{"compound": "amorphous multicomponent oxide with In, Ga and Zn cations in a mole ratio of 10:1:1", "system": "O atom (bonded to 4 In; 3.34 Å from the defect) at an O vacancy (charge 0; the missing O was bonded to 2 In and 1 Ga; nearest metals Ga at 1.5 Å, In at 1.6 Å, In at 2.3 Å, In at 3.2 Å and In at 3.5 Å)", "method": "r2SCAN meta-GGA", "remark": "not checked against measurements; a learned potential made the glass; with the core hole its sign may differ", "O 1s XPS binding energy shift (initial-state approximation) referenced to the mean of all O sites in the defect-free film [eV]": 0.25, "O 1s binding energy shift in the initial-state approximation, relative to the same atom without the defect [eV]": 0.21}
{"compound": "thermal ALD of Ni2Al3 on Al-terminated Ni2Al3(10-11) from Ni(EtCp)2, then Al(C2H5)3", "system": "doses: 10 Pa for 2 s then 100 Pa for 10 s, with 5 s purges", "method": "a mean-field microkinetic model on r²SCAN+rVV10//rev-vdW-DF2 (worse than guessing on published processes)", "remark": "this model missed its lab check; the model has no sink for the precursor's carbon, so any that stays limits growth; no growth of Ni2Al3, with solid C favoured; that may be false, as this functional puts deposition too far uphill; the co-reactant alone keeps depositing its own metal; not yet steady", "net per-cycle Al growth at 200 °C [atoms/nm²]": 0.20, "net per-cycle Ni growth at 200 °C [atoms/nm²]": 0.0081}
{"compound": "diamond cubic silicon", "space_group": "Fd-3m", "system": "Se_{Si}-In_{Si} pair, overall spin moment 0 μB when the defect charge is +1, 1 μB when it is 0", "method": "HISS", "remark": "such barriers missed their lab check, and real ones can be far lower", "Marcus electron-capture barrier, q = +1 [eV]": 0.11}
{"compound": "clean (111) surface of aluminum", "system": "surface Al atom (bonded to 9 Al, and to F of the adsorbate; 0.2 Å above the adsorbate-free surface's top heavy atom) beside reacted ClF3 (split into Cl (on Al) and 3 × F (on Al)), surface concentration Γ = 0.91 nm⁻²", "method": "RPBE ΔSCF on r²SCAN+rVV10 geometries", "remark": "its lab check passed, but had no case like this; other products may be lower", "binding energy of the Al 2p3/2 photoemission line (zero at the Fermi level, calibrated using one measured line) [eV]": 73.25, "Al 2p3/2 relative binding energy (substrate line set to zero) [eV]": 0.61}
{"compound": "diamond-cubic germanium", "space_group": "Fd-3m", "system": "S_{Ge}-Ga_{Ge} pair, overall spin moment 0 μB when the defect charge is +1, 1 μB when it is 0", "method": "HSE06 hybrid DFT", "remark": "depends on the cell's size; such values missed their lab check", "structural relaxation energy of the q = +1 state from the atomic positions of the q = 0 state [eV]": 0.04, "S (q = +1, from the q = 0 geometry)": 2.8, "ħΩ (charge +1, +1/0 configuration coordinate) [meV]": 13, "structural relaxation energy of the q = 0 state from the atomic positions of the q = +1 state [eV]": 0.03, "S (q = 0, from the q = +1 geometry)": 2.5, "ħΩ (charge 0, +1/0 configuration coordinate) [meV]": 12}
{"compound": "the reaction CHCHCCHCH* → CHCHCCHC* + H* on Ir(100)", "method": "rev-vdW-DF2", "carbon-hydrogen distance in the activated complex (bond being broken) [Å]": 1.46, "magnitude of the imaginary frequency at the transition state in the rigid-slab approximation [cm^-1]": 837, "net Bader charge of the adsorbate at the transition state [e]": -0.62, "ΔZPE‡ (forward) [eV]": -0.15}
{"compound": "amorphous In-Zn oxide (In:Zn = 5:1)", "system": "In atom (bonded to 7 O at 2.10 to 2.53 Å), defect-free, quenched sample 6", "method": "r2SCAN meta-GGA", "remark": "such values missed their lab check, which had only other elements; a learned potential made the glass", "indium-115 quadrupolar coupling C_Q [MHz]": -272, "electric-field-gradient (EFG) asymmetry η": 0.30}
{"compound": "3C-SiC (F-43m) with V on 3.12% of the Si sites (1.5×10²¹ cm⁻³)", "system": "periodic array of neutral dopants, at the undoped r2SCAN lattice, site symmetry -42m, no spin-orbit coupling", "method": "r2SCAN meta-GGA", "remark": "not checked against measurements; another form is close in energy, and other methods may prefer it", "calculated mean in-gap impurity-band position ⟨E_IB⟩ − E_VBM (majority spin) [eV]": 1.28, "calculated lower edge of the majority-spin in-gap impurity band relative to the VBM [eV]": 1.19, "calculated in-gap impurity band (IB) upper edge for majority spin (VBM = 0) [eV]": 1.35, "electron occupancy of the in-gap impurity band in the majority-spin channel [%]": 100, "weight of the majority-spin in-gap impurity states on the V site [%]": 82, "fraction of the majority-spin in-gap impurity band localized on the nearest neighbors of V [%]": 4}
{"compound": "single Zn adatom at a triangular-microfacet step edge (B step) on the (0001) face of Ti", "method": "transition-state theory on PBEsol", "remark": "the same calculation in r2SCAN+rVV10 missed its lab check on barriers; the prefactor is assumed, and may be tenfold off", "exchange-mediated step-descent rate per path, 25 °C [s⁻¹]": 2.3e+07, "exchange-mediated step-descent rate per path, 100 °C [s⁻¹]": 2.4e+08, "exchange-mediated step-descent rate per path, 250 °C [s⁻¹]": 3.4e+09, "exchange-mediated step-descent rate per path, 400 °C [s⁻¹]": 1.5e+10}
{"compound": "wurtzite gallium(III) nitride", "space_group": "P6₃mc", "system": "Sc_{Ga}-Ca_{Ga} pair, charge 0, spin 1/2, about C1 symmetry, nucleus: N with 3 Ga at 1.96 to 1.99 Å and 1 Ca at 2.25 Å, with the most spin", "method": "r²SCAN on HSE06 geometries", "e²Qq/h (¹⁴N) [MHz]": 2.73, "integrated spin magnetization in the atom's Voronoi volume [electrons]": 0.642}
{"compound": "OH-terminated amorphous InGaZnO₄ (6.9 OH nm⁻²)", "system": "Pt atom (bonded to 4 C, and to 2 O of the surface) of intact adsorbed Pt(MeCp)Me3, surface concentration Γ = 0.86 nm⁻²", "method": "r²SCAN ΔSCF on r²SCAN+rVV10 geometries", "remark": "its lab check passed, but had no case like this; one small patch, and a learned potential made the glass; the surface is metastable, as it has a lower form; partly dissociated, with a bond stretched by over 18%; its calibration, in a metal, may not carry over; a bond of the surface opens; less sure for a transition metal in a compound", "binding energy E_b of the platinum 4f7/2 level with respect to the vacuum level of the surface without adsorbates (calibrated to one measured line) [eV]": 78.30}
{"compound": "ferroelectric orthorhombic hafnia", "system": "V_{O}-Ti_{Hf} pair, charge +1, spin 1/2, on the O site with 4 Hf at a mean 2.18 Å, about C1 symmetry, nucleus: Hf with 7 O at 2.03 to 2.26 Å, 3.36 Å from the atom with the most spin", "method": "HSE06 hybrid DFT", "remark": "hardly checked against measurements for such a metal; the electron may be partly the host's own; the isotropic part lacks core polarization", "smallest-magnitude principal value of the ¹⁷⁷Hf hyperfine tensor [MHz]": 9.90, "intermediate-magnitude principal value of the ¹⁷⁷Hf hyperfine tensor [MHz]": 10.5, "¹⁷⁷Hf HFC principal value A_ii (greatest in magnitude) [MHz]": 11.1}
{"compound": "corundum (aluminum oxide)", "system": "In_{Al}, overall spin moment 1 μB when the defect charge is -1, 0 μB when it is -2", "method": "DD-r²SCAN", "remark": "one charge is never the lowest (negative U)", "ΔQ (-1/-2) [amu^½ Å]": 2.49, "maximum atomic displacement between charge states -1 and -2 [Å]": 0.19}
{"compound": "reaction MoH2Cp2* → MoH2(cyclo[CCHCHCHCH])(Cp)* + H* on Mo(110) precovered with 4.6 NH per nm²", "system": "supercell area of 1.75 nm²", "method": "harmonic transition-state theory on r²SCAN+rVV10//rev-vdW-DF2", "remark": "the same calculation in rev-vdW-DF2 missed its lab check on clean surfaces' barriers; an adsorbate's ring lies on the surface, and has nearly left its metal; the barrier may be too high, as the path starts above the reactants' lowest state; may be too fast, as any rise to the separated fragments isn't counted", "log10 of the forward rate coefficient in s⁻¹ at 200 °C": 1.2, "log10 of the forward rate coefficient in s⁻¹ at 300 °C": 3.4, "log10 of the forward rate coefficient in s⁻¹ at 400 °C": 4.9}
{"compound": "clean MgO(100) after replacing O with 2 Cl at 0.7 nm⁻²", "system": "recoil ejection of MgCl from the surface, MgCl with its shared ligands kicked outward normal to the surface, its Mg bonded to 4 surface O atoms and its Cl atoms making 3 bonds to surface Mg, Mg 2.45 Å under the uppermost atom, 1.41 nm², 0 K", "method": "r²SCAN+rVV10 on r²SCAN geometries", "remark": "not checked against measurements", "energy to remove a neutral MgCl fragment to infinity without any relaxation [eV]": 10.90}
{"compound": "zinc-blende gallium(III) phosphide", "space_group": "F-43m", "system": "Ru_{Ga}, defects of charge +1 at 1 × 10²⁰ cm⁻³, no scattering by free electrons or holes", "method": "r²SCAN + T-matrix and Boltzmann transport", "remark": "this method missed its lab check on dopants that give free carriers", "phonon thermal conductivity at room temperature with the defect's mass mismatch but unchanged force constants [W/mK]": 75.6}
{"compound": "tantalum hemicarbide", "space_group": "P-3m1", "system": "rhodium diffusing interstitially", "method": "r2SCAN meta-GGA", "net Bader charge of the Rh atom in the transition state [e]": -0.92, "magnetic moment of Rh at the transition state [μB]": 0, "relaxation volume ΔV_rel at the transition state [Å³]": 22.9, "shortest Rh-C interatomic distance at the saddle point [Å]": 2.02, "shortest Rh-Ta interatomic distance at the saddle point [Å]": 2.16}
{"compound": "near-interfacial O_i defect in the SiO₂-on-4H-SiC(11-20) structure", "system": "1.7 Å into the 4H-SiC from interface 2, bonded to 3 Si at charge +2, bonded to 1 C + 1 Si at charge -2", "method": "TASK", "remark": "one site in one model; includes a wider rearrangement of the stack; the same calculation in HSE06 missed its lab check", "effective correlation energy U_eff at charge state -1 [eV]": 0.00}
{"compound": "wurtzite-type AlN containing Zr at 6.25% of cation sites and charge-balancing cation vacancies at 2.08% of cation sites", "system": "(0001) film, biaxial strain ε = +3%, one quasi-random cation arrangement in an Al₄₄Zr₃N₄₈ cell", "method": "r²SCAN+rVV10", "average AIM (Bader) charge of Zr [e]": 2.33}
{"compound": "amorphous multicomponent oxide with In, Ga and Zn cations in a mole ratio of 2:3:1", "system": "mean spectrum of 8 random O atoms, quenched, defect-free, sample ID 8, 1 eV broadening applied, energy calibrant: measured ZnO peak", "method": "r²SCAN with half a core hole", "remark": "such values missed their lab check; a learned potential made the glass", "oxygen K-edge XAS onset (0.25 Mb cross-section threshold) [eV]": 532.45, "normalized first moment of the O K-edge XAS spectrum over 528–548 eV [eV]": 539.01, "photon energy of the 1st of 2 absorption maxima at the oxygen K edge [eV]": 535.8, "O K-edge absorption peak energy (2nd of 2 peaks) [eV]": 537.9}
{"compound": "amorphous In2O3", "system": "reaction In-O + NH3 → In-NH2 + H-O of one molecule with one In-O bond, at one 2.15 Å bond picked for a low product, with the attacked In bonded to 6 O, and the leaving O to 4 In at angles of 95°, 103° and 124° to the bond, in the product", "method": "r²SCAN+rVV10", "remark": "a learned potential made the glass; other bonds change too", "In–O distance for the scissile bond (attacked to departing atom) [Å]": 2.90, "d(In–N) between the attacked atom and the N from the molecule [Å]": 2.14, "N–H distance (N from the molecule, H the transferred atom) [Å]": 3.64, "distance of the transferred hydrogen atom from the leaving oxygen atom [Å]": 1.02}
{"compound": "wurtzite aluminum nitride", "system": "Au_{Al}, charge 0, spin 1, about C1 symmetry, nucleus: Al with 4 N at 1.87 to 1.90 Å, 3.14 Å from the atom with the most spin", "method": "PBEsol on HSE06 geometries", "remark": "the isotropic part lacks core polarization", "isotropic hyperfine parameter a for ²⁷Al [MHz]": -4.16, "²⁷Al anisotropic hyperfine constant b (A∥ = a + 2b) [MHz]": 0.38}
{"compound": "zincite (zinc(II) oxide)", "system": "Pd_{Zn}, charge 0, spin 1, about Cs symmetry, nucleus: O with 3 Zn at 1.97 Å and 1 Pd at 2.14 Å, 2.14 Å from the atom with the most spin, mean of 2 alike", "method": "DD-PBE0 on HSE06 geometries", "¹⁷O A_iso [MHz]": -34.5, "¹⁷O anisotropic hfi parameter (A∥ − a)/2 [MHz]": -13.3, "eQV_zz/h at the ¹⁷O nucleus [MHz]": -2.00, "integrated spin magnetization in the atom's Voronoi volume [electrons]": 0.164}
{"compound": "interstitial H in amorphous In-Sc oxide (In:Sc = 5:1)", "method": "HSE06 (relaxed in HSE06)", "remark": "a learned potential made the glass; not checked against measurements; some of its traps are shallow in r2SCAN, and may ionise in a larger cell", "s.d. over sites of ΔE(hydride → OH next to two trapped electrons) for q = -1 [eV]": 0.47}